First-principles data

TaZrBa2S6 in P2_1/c | r2SCAN+SOC (remark: The undoped crystal's own electrons and holes change the coefficient by 10 μV/K or more up to 10²¹ per cm³ at 300 K, up to 10²¹ at 600 K and up to 10²¹ at 900 K, and the second set's often at heavier doping and lower temperature too. Those values, of which some even have their sign reversed, hang on the overlap, and on giving electrons and holes the same relaxation time. r2SCAN can close a real gap. HSE06 gives these bands no gap) | intrinsic conductivity normalised by the relaxation time τ at 300 K: 190 ×10¹⁸ per Ω m s | intrinsic conductivity normalised by the relaxation time τ at 600 K: 190 ×10¹⁸ per Ω m s | intrinsic conductivity normalised by the relaxation time τ at 900 K: 190 ×10¹⁸ per Ω m s